amorphous In-Ga-Zn oxide (In:Ga:Zn = 3:1:1), O atom (bonded to 3 In and 1 Ga; 3.57 Å from the defect) at interstitial H (charge -1; as H on metal; nearest metals In at 1.8 Å, In at 2.2 Å, Ga at 2.6 Å, In at 2.8 Å and In at 3.4 Å)
functional: r²SCAN
remark: not checked against measurements; a learned potential made the glass; usually not the lowest form at this charge; includes a lasting rearrangement of the glass; without the cell's charged background, about 0.2 eV higher per unit of positive charge; with the core hole its sign may differ
O 1s XPS binding energy shift (initial-state approximation) referenced to the mean of all O sites in the defect-free film: 0.84 eV
O 1s binding energy shift in the initial-state approximation, relative to the same atom without the defect: -0.03 eV

InGaZnO₄ in the amorphous phase, O atom (bonded to 2 In and 1 Ga; to 2 In, 1 Ga and 1 Zn without the defect; 3.62 Å from the defect) at interstitial H (charge +1; as a hydroxyl; nearest metals Ga at 2.4 Å, In at 2.6 Å, Ga at 2.8 Å, Ga at 2.9 Å and Zn at 3.0 Å)
functional: r²SCAN
remark: not checked against measurements; a learned potential made the glass; includes a lasting rearrangement of the glass; without the cell's charged background, about 0.2 eV higher per unit of positive charge; with the core hole its sign may differ
O 1s XPS binding energy shift (initial-state approximation) referenced to the mean of all O sites in the defect-free film: 0.27 eV
O 1s binding energy shift in the initial-state approximation, relative to the same atom without the defect: 0.55 eV